According to HSE, Ca2Pt3AlSi4 (space group C222) has an electronic density of states near the Fermi level (within about 0.4 eV) of 0.288 states/eV per atom. At the r²SCAN level, MnFe2Al (space group F-43m) shows an electronic density of states near the Fermi level (within about 0.4 eV) of 0.903 states/eV per atom and an electron spin polarization in an energy window around EF of -0.44 %. According to GGA-PBEsol, aluminum incorporated on the germanium sublattice (AlGe) (site 3 of 3) in Ca2NbPt3Ge4 (space group C222) (on 1 of 12 sublattice sites) has an electronic density of states near the Fermi level (within about 0.4 eV) of 0.486 states/eV per atom. At the GFN1-xTB (tight binding) level, a neutral carbon-on-silicon antisite defect (CSi) (next to 1 C) in GeSi4C (space group Imm2) (30-site supercell) shows an electronic density of states near the Fermi level (within about 0.4 eV) of 0.073 states/eV per atom.